Simulation summary

crystal	symmetry	theory	remark	formation energy [eV per atom]
IrRhCdAl	F-43m	rSCAN	-	-0.45
CaAuCuSi2	I-4m2	SCAN	-	-0.53
Al5Zn intermetallic	P-6m2, No. 187	PET-MAD-S 1.6 (machine-learned potential)	-	0.06
La2Au3Cu	Pmm2	vdW-DF-C09	doubtful: it includes the strain energy of another functional's geometry	-0.60
KMg2Cd2As3	R-3m	DFT-LDA	-	-0.48
iron molybdenum germanide Fe3Mo3Ge2	R32, No. 155	PET-OMat-S (machine-learned potential)	-	0.03
tantalum tungsten vanadium phosphide TaWV2P4	Fmm2, No. 42	PET-OMat-S (machine-learned potential)	-	-0.73
tungsten iron cobalt silicide WFeCoSi	F-43m, No. 216	r2SCAN+rVV10	-	-0.07
lithium zinc thorium telluride Li2ZnThTe4	P2/m, No. 10	HSE06 hybrid DFT	-	-1.01
SrPd2Sn2 intermetallic	C2/m, No. 12	r2SCAN meta-GGA	-	-0.74
InCuSiSe4	I-4, No. 82	DFT (PBEsol)	-	-0.41
cadmium manganese selenide CdMnSe2	Pmm2, No. 25	r2SCAN meta-GGA	not the ground state	-0.84
titanium germanide Ti3Ge	Cmcm, No. 63	PET-OMat-S (machine-learned potential)	-	-0.43
calcium bismuth indium sulfide Ca2BiInS5	Cmc21, No. 36	HSE06 hybrid DFT	-	-1.25
MoRb2Cl4Br2	I4/mmm, No. 139	DFT-LDA	-	-1.56
AlInCu2SSe3	P1, No. 1	r2SCAN meta-GGA	-	-0.69